First-principles data

formula, space group, case, theory, remark, result
surface reaction C5H4(C2H5)* + O* → cyclo[C(CHCH3)CHCHCHCH]* + OH* on the (100) facet of Rh, -, -, harmonic transition-state theory on RPBE//rev-vdW-DF2, "a lower path, on which other bonds change too, may exist", "log10 of the forward rate constant in s⁻¹ at 200 °C, per site at unit coverages 4.0; log10 of the forward rate constant in s⁻¹ at 300 °C, per site at unit coverages 5.4; log10 of the forward rate constant in s⁻¹ at 400 °C, per site at unit coverages 6.3; lg(k_rev/s⁻¹) at 300 °C, site-normalised, unit coverages 3.4"
SiBrI2* → SiBrI* + I* on the Mo/Si-terminated (110) surface of tetragonal MoSi2, -, -, RPBE//rev-vdW-DF2, not checked against measurements, ΔE of reaction with adsorbates at infinite separation -0.11 eV
hexagonal hafnium boride (HfB2), P6/mmm, "Be on the Hf site, rich limits from the elemental reference phases or the onset of spontaneous vacancy formation, neglecting secondary compound phases", PBEsol on r²SCAN geometries, not checked against measurements; may not be converged with the cell's size, dissolution energy of Be from bulk Be (Hf-rich) 4.43 eV; dissolution energy of Be from bulk Be (B-rich) 1.20 eV
bare (111)-oriented aluminum surface, -, "surface Al atom (bonded to 6 Al, and to Cl of the adsorbate; 0.3 Å above the adsorbate-free surface's top heavy atom) beside the adsorbed product of the step SiH2Cl* → SiH2* + Cl* (earlier: SiH2Cl2 dissociates at its bond to Cl), 0.91 nm⁻² coverage", PBEsol ΔSCF on r²SCAN+rVV10 geometries, "its lab check passed, but had no case like this; the product may have lower forms", "Al 2p3/2 BE (vs. EF, one-point calibration to experiment) 73.00 eV; binding energy offset of the aluminum 2p3/2 photoemission peak from the substrate's own peak 0.35 eV"
H-terminated Si(111) with 5.2 H per nm² replaced by Cl, -, "one impact of a neutral 25 eV Ar atom, normal incidence aimed 1.16 Å from Cl and 1.16 Å from Si, these being 2.0 Å above and 0.1 Å below the top respectively, slab at 0 K", RPBE on r²SCAN geometries, "not checked against measurements; one trajectory, not a mean", "net impact-induced energy change after slab relaxation, counting departed species at rest and taking the unimpacted slab plus free projectile as zero 3.73 eV"
dissociation of adsorbed SiF2CH3 into adsorbed SiFCH3 and F on the Co/Si-terminated CoSi2(110) surface, -, -, harmonic transition-state theory on rev-vdW-DF2, this method missed its lab check on barriers, "log10 of the forward rate constant in s⁻¹ at 200 °C 8.4; log10 of the forward rate constant in s⁻¹ at 300 °C 9.2; log10 of the forward rate constant in s⁻¹ at 400 °C 9.8; lg(k_rev/s⁻¹) at 300 °C, site-normalised, unit coverages 11.2"
amorphous In-Ga oxide (In:Ga = 2:1), -, "mean spectrum of 8 random O atoms, defect-free, quenched sample 5, 1 eV broadening, energy scale calibrated to ZnO's measured peak", r²SCAN with a full core hole, not checked against measurements; a learned potential made the glass, "σ_peak (O K-edge absorption, 1st of 2 peaks) 1.05 Mb; O K-edge absorption cross section at the 2nd of 2 peaks 0.72 Mb"
an O vacancy near the interface of SiO2 on Si0.75Ge0.25(001) strained to Si, -, "5.7 Å into the amorphous SiO2 from interface 1, total charge 0, reaction: Si-Si + NH3 → Si-NH2 + H-Si", DFT (r2SCAN), "one path at one site in one model; an end point may not be fully relaxed; may include a change elsewhere in the stack; only H's modes are counted, with one too many at the saddle; not checked against measurements", "ZPE correction to the forward barrier (H) -0.016 eV; zero-point energy of the transition state minus that of the reactant state, with deuterium -0.011 eV; ZPE correction to the reverse activation energy (H) 0.072 eV; ZPE(transition state) − ZPE(final state) for deuterium 0.051 eV; ZPE correction to the reaction energy (H) -0.088 eV; zero-point energy correction to the reaction energy, with deuterium -0.062 eV"